1. PtCu2Au8 in C2/m: r²SCAN shear modulus 25.7 GPa, Young's modulus 73.2 GPa, Poisson ratio 0.43, density 17.6 g/cm³, hydrostatic bulk modulus 164 GPa, universal anisotropy index 1.5
2. La2Ni4CuB4 in C2/m: r²SCAN states at the Fermi level per eV per atom of its element (La 5d) 0.54, states at the Fermi level per eV per atom of its element (La 4f) 0.067, states at the Fermi level per eV per atom of its element (Ni 3d) 0.53, states at the Fermi level per eV per atom of its element (Cu 3d) 0.063, states at the Fermi level per eV per atom of its element (B 2p) 0.23
3. C11H11ClN2O6S in P-1: HSE06 calculated band gap 4.2 eV
4. CaYO2Cl in C2/m: r2SCAN+SOC valence spin splitting 0.00 meV, valence spin splitting coefficient α 0.00 eV Å, conduction spin splitting 0.00 meV, conduction spin splitting coefficient α 0.00 eV Å
5. TiAuZn in P-6m2: r²SCAN field gradient Vzz (Ti) -5.10 ×10²¹ V/m², field gradient's asymmetry (Ti) 0.03, quadrupole coupling size (Ti) 30.4 MHz, highest NQR line (Ti) 6.52 MHz, field gradient Vzz (Zn) 8.67 ×10²¹ V/m², field gradient's asymmetry (Zn) 0.02
6. Sc2WC2 in C2/c: r²SCAN states at the Fermi level per eV per atom of its element (Sc 3d) 0.53, states at the Fermi level per eV per atom of its element (W 5d) 0.54, states at the Fermi level per eV per atom of its element (C 2p) 0.11
7. Zn3TeO6 in C2/c: HSE06 calculated band gap 3.2 eV
8. half-Heusler TiIrSb in F-43m: r²SCAN energy above hull 0.0 meV/atom, cohesive energy 5.72 eV/atom, density 10.4 g/cm³, formation energy with spin-orbit coupling -0.925 eV/atom
9. Hf2NiGa3 in Cm: r²SCAN electrons per atom (filled shells, Hf 5d) 3.1, band centre from the Fermi level (filled shells, Hf 5d) -2.32 eV, electrons per atom (filled shells, Ni 3d) 8.8, band centre from the Fermi level (filled shells, Ni 3d) -2.07 eV, electrons per atom (filled shells, Ga 4s) 1.0, band centre from the Fermi level (filled shells, Ga 4s) -7.28 eV
10. Heusler ScPd2Sn: r²SCAN nearest neighbours (Pd–Sn) 2.83 Å, nearest neighbours (Sc–Pd) 2.83 Å
11. Y12Ni6Pb in Im-3: r²SCAN bulk modulus 60 GPa
12. BeBrCl in Ima2: r2SCAN+rVV10 electrons per atom (filled shells, Br 4p) 5.2, band centre from the valence band top (filled shells, Br 4p) -1.31 eV, electrons per atom (filled shells, Cl 3p) 5.3, band centre from the valence band top (filled shells, Cl 3p) -2.35 eV
13. Ca8GaAl2 in C2/m: r²SCAN log moment slope with log volume 1.40, hydrostatic bulk modulus 27.2 GPa
14. ScIrGa3 in Pm-3m: r²SCAN mean Bader charge (Sc) 1.51 e, mean Bader charge (Ir) -1.59 e, mean Bader charge (Ga) 0.03 e
15. K2Ag in P6/mmm: r²SCAN wavelength (dip in reflectance) 720 nm, reflectance (dip in reflectance) 37 %
16. BaFeN2 in C2/c: r²SCAN electrons per atom (filled shells, Ba 5p) 6.0, band centre from the Fermi level (filled shells, Ba 5p) -13.29 eV, electrons per atom (filled shells, Fe 3d) 6.2, band centre from the Fermi level (filled shells, Fe 3d) -3.90 eV, electrons per atom (filled shells, N 2p) 4.2, band centre from the Fermi level (filled shells, N 2p) -3.68 eV